Calculated properties

Calculations on an O atom (bonded to 2 Ga and 1 Zn; 3.46 Å from the defect) at interstitial H (charge +1; as a hydroxyl; nearest metals Zn at 2.5 Å, Zn at 2.5 Å, In at 2.6 Å, In at 2.7 Å and In at 2.8 Å) in amorphous In-Ga-Zn oxide (In:Ga:Zn = 1:3:2) with r²SCAN (remark: not checked against measurements; a learned potential made the glass; without the cell's charged background, about 0.2 eV higher per unit of positive charge; with the core hole its sign may differ) yield an initial-state chemical shift of the O 1s binding energy from its mean in the defect-free film of 0.09 eV and an O 1s BE shift (initial state only, same atom, defective minus pristine) of 0.14 eV.